Calculated properties

PBEsol + dilute-defect thermodynamics run on Ru2Si (space group Pnma), 0.2 at.% excess Si (remark: the same calculation in r2SCAN missed its lab check on diffusion in compounds; a lower path may exist) finished: apparent a-axis diffusion activation energy at 300 °C, Ru antisite–vacancy complex mechanism, formation plus migration = 8.90 eV, apparent a-axis diffusion activation energy at 300 °C, Si antisite–vacancy complex mechanism, formation plus migration = 2.69 eV, Q_eff for a-axis diffusion via divacancies at 300 °C, E_f + Em = 6.17 eV, total effective diffusion barrier (formation + migration) for Ru_i along [100] at 300 °C = 5.41 eV, total effective diffusion barrier (formation + migration) for Si_i along [100] at 300 °C = 3.42 eV